Simulation summary

We ran r2SCAN on AgAuBr2F3 (#2) and found that its n(Ag 4d) per atom summed over filled states is 9.4, its occupied Ag 4d band centre relative to the VBM is -2.68 eV, its n(Au 5d) per atom summed over filled states is 8.9, its occupied Au 5d band centre relative to the VBM is -3.76 eV, its n(Br 4p) per atom summed over filled states is 5.2 and its occupied Br 4p band centre relative to the VBM is -2.08 eV.